DFT results

We ran HSE06 hybrid DFT on the (11-20) face of Hf2TaC2N (#156) (slab thickness = 4.8 Å) and found that its calculated electronic band gap is 0.00 eV.